Calculated properties

## a-InGaZnO (In:Ga:Zn = 2:1:2), O atom (neighbours Ga at 1.87 Å (which has 4 O), Zn at 2.01 Å (5 O), In at 2.16 Å (5 O); 2.61 Å from the defect) at interstitial H (charge -1; as H on metal; nearest metals Zn at 1.6 Å, Ga at 1.8 Å, In at 2.8 Å, In at 3.1 Å and In at 3.3 Å)
HSE06 on r²SCAN geometries results
remark: such values missed their lab check; a learned potential made the glass; usually not the lowest form at this charge
¹⁷O NMR quadrupolar coupling parameter C_Q: -4.77 MHz
asymmetry parameter of the nuclear quadrupole interaction: 0.87

## a-In-Ga-O (cation ratio In:Ga = 1:5), O atom (bonded to 1 In and 2 Ga at 1.84 to 2.14 Å) (the lower in coupling of 2 such), non-defective cell, melt-quench realization 3
DFT (r2SCAN) results
remark: such values missed their lab check; a learned potential made the glass
¹⁷O NMR quadrupolar coupling parameter C_Q: 4.52 MHz
asymmetry parameter of the nuclear quadrupole interaction: 0.54

## a-In-Zn-O (cation ratio In:Zn = 2:1), O atom (bonded to 1 In and 2 Zn; 3.84 Å from the defect) at interstitial H (charge +1; as a hydroxyl; nearest metals In at 2.6 Å, In at 2.7 Å, In at 3.0 Å, In at 3.1 Å and In at 3.1 Å)
LAK on r²SCAN geometries results
remark: such values missed their lab check; a learned potential made the glass; includes a lasting rearrangement of the glass
¹⁷O NMR quadrupolar coupling parameter C_Q: 1.68 MHz

## non-crystalline In2O3, O atom (bonded to 3 In at 2.06 to 2.13 Å), non-defective cell, melt-quench realization 7
DFT (r2SCAN) results
remark: such values missed their lab check; a learned potential made the glass
¹⁷O NMR quadrupolar coupling parameter C_Q: 2.11 MHz
asymmetry parameter of the nuclear quadrupole interaction: 0.52

## a-Ga-Zn-O (cation ratio Ga:Zn = 5:1), O atom (bonded to 2 Ga and 1 Zn; to 2 Ga and 2 Zn without the defect; 1.98 Å from the defect) at an O vacancy holding one H (charge +1; as H on metal; the missing O was bonded to 3 Ga; nearest metals Ga at 1.9 Å, Ga at 2.0 Å, Ga at 2.1 Å, Ga at 3.0 Å and Ga at 3.5 Å)
HSE06 on r²SCAN geometries results
remark: such values missed their lab check; a learned potential made the glass
¹⁷O NMR quadrupolar coupling parameter C_Q: 5.91 MHz

## a-In-Ga-O (cation ratio In:Ga = 3:1), O atom (bonded to 3 In and 1 Ga; 2.23 Å from the defect) at an O vacancy (charge +2; the missing O was bonded to 2 In and 2 Ga; nearest metals Ga at 2.2 Å, Ga at 2.3 Å, In at 2.3 Å, In at 2.4 Å and Ga at 3.6 Å)
DFT (r2SCAN) results
remark: such values missed their lab check; a learned potential made the glass
¹⁷O NMR quadrupolar coupling parameter C_Q: 2.90 MHz
asymmetry parameter of the nuclear quadrupole interaction: 0.31

## a-In-Ga-O (cation ratio In:Ga = 1:1), O atom (bonded to 2 In and 1 Ga; 2.37 Å from the defect) at an O vacancy holding one H (charge -1; as H on metal; the missing O was bonded to 3 In and 1 Ga; nearest metals Ga at 1.7 Å, In at 2.0 Å, In at 2.4 Å, In at 2.7 Å and In at 2.9 Å)
DFT (r2SCAN) results
remark: such values missed their lab check; a learned potential made the glass; the structure isn't a minimum in HSE06; it may ionize in a larger cell; metals trap two of the electrons, and in HSE06 such forms are almost never as stable as charge +1
¹⁷O NMR quadrupolar coupling parameter C_Q: 5.22 MHz
asymmetry parameter of the nuclear quadrupole interaction: 0.38

## a-InGaZnO (In:Ga:Zn = 1:3:6), O atom (bonded to 1 In and 3 Zn; 2.73 Å from the defect) at an O vacancy with one H 4.2 Å away (charge -1; as H on metal; the missing O was bonded to 1 Ga and 3 Zn; the metals nearest to the vacant site are Zn at 1.4 Å, Zn at 1.4 Å, Zn at 1.6 Å, Zn at 3.4 Å and Zn at 3.4 Å)
LAK on r²SCAN geometries results
remark: such values missed their lab check; a learned potential made the glass; metals trap two of the electrons, and in HSE06 such forms are almost never as stable as charge +1
¹⁷O NMR quadrupolar coupling parameter C_Q: 2.33 MHz

## a-Ga-Zn-O (cation ratio Ga:Zn = 1:2), O atom (bonded to 1 Ga and 3 Zn; 2.74 Å from the defect) at an O vacancy holding one H (charge -1; as H on metal; the missing O was bonded to 1 Ga and 3 Zn; nearest metals Ga at 1.8 Å, Zn at 2.1 Å, Zn at 2.2 Å, Zn at 2.8 Å and Zn at 3.2 Å)
LAK on r²SCAN geometries results
remark: such values missed their lab check; a learned potential made the glass; metals trap two of the electrons, and in HSE06 such forms are almost never as stable as charge +1
¹⁷O NMR quadrupolar coupling parameter C_Q: 2.72 MHz

## a-InGaZnO (In:Ga:Zn = 3:1:1), O atom (bonded to 4 In; 3.52 Å from the defect) at interstitial H (charge -1; as a hydroxyl; nearest metals Ga at 2.6 Å, Ga at 2.7 Å, In at 2.7 Å, In at 2.8 Å and In at 3.2 Å)
DFT (r2SCAN) results
remark: such values missed their lab check; a learned potential made the glass; metals trap two of the electrons, and in HSE06 such forms are almost never as stable as charge +1
¹⁷O NMR quadrupolar coupling parameter C_Q: 2.61 MHz
asymmetry parameter of the nuclear quadrupole interaction: 0.83

## a-InGaZnO (In:Ga:Zn = 10:1:1), O atom (bonded to 3 In at 2.09 to 2.21 Å), non-defective cell, melt-quench realization 7
HSE06 on r²SCAN geometries results
remark: such values missed their lab check; a learned potential made the glass
¹⁷O NMR quadrupolar coupling parameter C_Q: -3.06 MHz

## a-InGaZnO (In:Ga:Zn = 3:2:1), O atom (bonded to 2 In and 2 Ga; 3.71 Å from the defect) at an O vacancy holding one H (charge +1; as H on metal; the missing O was bonded to 1 In, 1 Ga and 1 Zn; nearest metals Ga at 1.7 Å, In at 2.0 Å, Zn at 3.2 Å, Ga at 3.2 Å and In at 3.7 Å)
LAK on r²SCAN geometries results
remark: such values missed their lab check; a learned potential made the glass; includes a lasting rearrangement of the glass; the sign means little, as η is near 1
¹⁷O NMR quadrupolar coupling parameter C_Q: 2.17 MHz

## amorphous InGaZnO4 of low density (4.75 g/cm³), O atom (bonded to 2 In and 2 Zn; 3.69 Å from the defect) at an O vacancy with one H 4.3 Å away (charge +1; as H on metal; the missing O was bonded to 2 In and 1 Ga; the metals nearest to the vacant site are Ga at 1.9 Å, In at 2.4 Å, In at 2.9 Å, Zn at 3.3 Å and Zn at 4.0 Å)
HSE06 on r²SCAN geometries results
remark: such values missed their lab check; a learned potential made the glass
¹⁷O NMR quadrupolar coupling parameter C_Q: -2.77 MHz

## a-InGaZnO (In:Ga:Zn = 2:1:1), O atom (bonded to 1 In, 2 Ga and 1 Zn; 2.62 Å from the defect) at interstitial H (charge -1; as H on metal; nearest metals Ga at 1.6 Å, In at 2.6 Å, Ga at 2.7 Å, Zn at 2.7 Å and Ga at 2.8 Å)
DFT (r2SCAN) results
remark: such values missed their lab check; a learned potential made the glass; usually not the lowest form at this charge
¹⁷O NMR quadrupolar coupling parameter C_Q: 2.05 MHz
asymmetry parameter of the nuclear quadrupole interaction: 0.65

## a-Ga-Zn-O (cation ratio Ga:Zn = 1:1), O atom (bonded to 2 Ga and 1 Zn; 3.66 Å from the defect) at interstitial H (charge +1; as a hydroxyl; nearest metals Ga at 2.4 Å, Ga at 2.5 Å, Zn at 2.8 Å, Zn at 2.8 Å and Ga at 3.0 Å)
DFT (r2SCAN) results
remark: such values missed their lab check; a learned potential made the glass
¹⁷O NMR quadrupolar coupling parameter C_Q: 5.59 MHz
asymmetry parameter of the nuclear quadrupole interaction: 0.36

## amorphous In-Zn oxide (In:Zn = 1:3), O atom (bonded to 4 Zn; 3.46 Å from the defect) at interstitial H (charge -1; as a hydroxyl; nearest metals In at 2.5 Å, Zn at 2.5 Å, Zn at 2.6 Å, Zn at 2.6 Å and Zn at 2.7 Å)
LAK on r²SCAN geometries results
remark: such values missed their lab check; a learned potential made the glass; it may ionize in a larger cell; metals trap two of the electrons, and in HSE06 such forms are almost never as stable as charge +1; includes a lasting rearrangement of the glass
¹⁷O NMR quadrupolar coupling parameter C_Q: -1.66 MHz

## a-InGaZnO (In:Ga:Zn = 4:1:1), O atom (bonded to 2 In, 1 Ga and 1 Zn; 3.35 Å from the defect) at interstitial H (charge +1; as a hydroxyl; nearest metals Ga at 2.7 Å, Ga at 2.7 Å, In at 2.8 Å, In at 2.8 Å and In at 3.0 Å)
DFT (r2SCAN) results
remark: such values missed their lab check; a learned potential made the glass
¹⁷O NMR quadrupolar coupling parameter C_Q: 2.03 MHz
asymmetry parameter of the nuclear quadrupole interaction: 0.66

## a-Ga-Zn-O (cation ratio Ga:Zn = 2:1), O atom (bonded to 1 Ga and 2 Zn; 3.69 Å from the defect) at an O vacancy (charge +2; the missing O was bonded to 3 Ga; nearest metals Ga at 2.7 Å, Ga at 2.7 Å, Ga at 3.3 Å, Zn at 3.3 Å and Ga at 3.3 Å)
LAK on r²SCAN geometries results
remark: such values missed their lab check; a learned potential made the glass
¹⁷O NMR quadrupolar coupling parameter C_Q: 4.47 MHz

## a-In-Ga-O (cation ratio In:Ga = 1:2), O atom (bonded to 1 In and 2 Ga; 2.86 Å from the defect) at an O vacancy holding one H (charge +1; as H on metal; the missing O was bonded to 3 Ga; nearest metals Ga at 1.7 Å, Ga at 1.9 Å, Ga at 2.2 Å, In at 3.2 Å and Ga at 3.7 Å)
LAK on r²SCAN geometries results
remark: such values missed their lab check; a learned potential made the glass; includes a lasting rearrangement of the glass
¹⁷O NMR quadrupolar coupling parameter C_Q: 4.35 MHz

## a-InGaZnO (In:Ga:Zn = 1:3:2), O atom (bonded to 1 In, 1 Ga and 1 Zn; 3.68 Å from the defect) at interstitial H (charge +1; as a hydroxyl; nearest metals Ga at 2.4 Å, In at 2.6 Å, Ga at 2.7 Å, Zn at 2.9 Å and Ga at 3.2 Å)
HSE06 on r²SCAN geometries results
remark: such values missed their lab check; a learned potential made the glass
¹⁷O NMR quadrupolar coupling parameter C_Q: 6.02 MHz

## a-InGaZnO (In:Ga:Zn = 5:1:6), O atom (bonded to 2 In and 2 Zn at 2.00 to 2.10 Å), non-defective cell, melt-quench realization 5
HSE06 on r²SCAN geometries results
remark: such values missed their lab check; a learned potential made the glass
¹⁷O NMR quadrupolar coupling parameter C_Q: 3.21 MHz

## amorphous In-Ga-Zn oxide (In:Ga:Zn = 1:2:1), O atom (bonded to 3 Ga at 1.85 to 2.05 Å), defect-free, quenched sample 8
HSE06 on r²SCAN geometries results
remark: such values missed their lab check; a learned potential made the glass
¹⁷O NMR quadrupolar coupling parameter C_Q: 6.11 MHz

## a-InGaZnO (In:Ga:Zn = 1:4:1), O atom (bonded to 1 In and 2 Ga; 2.76 Å from the defect) at interstitial H (charge -1; as H on metal; nearest metals Zn at 1.6 Å, Ga at 1.8 Å, Ga at 2.4 Å, Ga at 2.8 Å and Ga at 2.9 Å)
HSE06 on r²SCAN geometries results
remark: such values missed their lab check; a learned potential made the glass; usually not the lowest form at this charge; includes a lasting rearrangement of the glass
¹⁷O NMR quadrupolar coupling parameter C_Q: 5.56 MHz

## amorphous In-Zn oxide (In:Zn = 1:5), O atom (bonded to 4 Zn; 3.13 Å from the defect) at an O vacancy (charge 0; the missing O was bonded to 1 In and 3 Zn; nearest metals In at 2.1 Å, Zn at 2.2 Å, Zn at 2.5 Å, Zn at 2.7 Å and Zn at 3.1 Å)
DFT (r2SCAN) results
remark: such values missed their lab check; a learned potential made the glass; it may ionize in a larger cell; the sign means little, as η is near 1
¹⁷O NMR quadrupolar coupling parameter C_Q: -2.27 MHz
asymmetry parameter of the nuclear quadrupole interaction: 0.93

## a-InGaZnO (In:Ga:Zn = 2:3:1), O atom (bonded to 1 Ga and 2 Zn; 3.01 Å from the defect) at interstitial H (charge +1; as a hydroxyl; nearest metals Ga at 2.6 Å, Zn at 2.6 Å, In at 2.7 Å, In at 2.7 Å and In at 2.7 Å)
LAK on r²SCAN geometries results
remark: such values missed their lab check; a learned potential made the glass; the structure isn't a minimum in HSE06; includes a lasting rearrangement of the glass
¹⁷O NMR quadrupolar coupling parameter C_Q: 3.35 MHz

## a-In-Ga-O (cation ratio In:Ga = 2:1), O atom (bonded to 2 In and 1 Ga at 1.89 to 2.04 Å), non-defective cell, melt-quench realization 6
HSE06 on r²SCAN geometries results
remark: such values missed their lab check; a learned potential made the glass
¹⁷O NMR quadrupolar coupling parameter C_Q: 5.89 MHz

## a-InGaZnO (In:Ga:Zn = 2:1:3), O atom (bonded to 2 In and 2 Zn; 3.80 Å from the defect) at an O vacancy holding one H (charge -1; as H on metal; the missing O was bonded to 3 In and 1 Zn; nearest metals In at 2.0 Å, Zn at 2.4 Å, In at 2.4 Å, In at 2.5 Å and Zn at 2.9 Å)
HSE06 on r²SCAN geometries results
remark: such values missed their lab check; a learned potential made the glass; metals trap two of the electrons, and in HSE06 such forms are almost never as stable as charge +1; includes a lasting rearrangement of the glass
¹⁷O NMR quadrupolar coupling parameter C_Q: 3.98 MHz

## a-InGaZnO (In:Ga:Zn = 5:1:3), O atom (bonded to 3 In; 3.57 Å from the defect) at an O vacancy holding one H (charge -1; as H on metal; the missing O was bonded to 3 In and 1 Zn; nearest metals In at 1.6 Å, In at 2.0 Å, Zn at 2.1 Å, In at 2.7 Å and In at 3.4 Å)
LAK on r²SCAN geometries results
remark: such values missed their lab check; a learned potential made the glass; it may ionize in a larger cell; metals trap two of the electrons, and in HSE06 such forms are almost never as stable as charge +1
¹⁷O NMR quadrupolar coupling parameter C_Q: 4.02 MHz

## non-crystalline Ga2O3, O atom (bonded to 3 Ga; 3.99 Å from the defect) at an O vacancy holding one H (charge -1; as H on metal; the missing O was bonded to 3 Ga; nearest metals Ga at 1.6 Å, Ga at 1.9 Å, Ga at 2.1 Å, Ga at 3.2 Å and Ga at 3.4 Å)
LAK on r²SCAN geometries results
remark: such values missed their lab check; a learned potential made the glass; metals trap two of the electrons
¹⁷O NMR quadrupolar coupling parameter C_Q: 4.08 MHz